Computed values

GLLB-SC run on cubic calcium metasilicate perovskite, point defect Pb_Ca, 25% Pb doping finished: calculated widest band gap in the vicinity of the Fermi level = 6.132 eV, calculated energy gap between occupied and unoccupied states = 6.132 eV
PBEsol run on orthorhombic Sn2Ni (Pnma) finished: density of electronic states g(E) within roughly 0.4 eV on either side of the Fermi level = 0.488 states/eV per atom
PBEsol run on monoclinic ordered In0.4Ga0.6P0.8As0.2 (Cm), neutral point defect V_P (next to 2 Ga and 2 In), vs. pure elements, 30 atoms/cell finished: formation enthalpy = 2.78 eV
OFR2 run on Ca2Au2AsSb (P3m1), neutral Sb vacancy, 24-atom cell finished: density of electronic states g(E) within roughly 0.4 eV on either side of the Fermi level = 0.125 states/eV per atom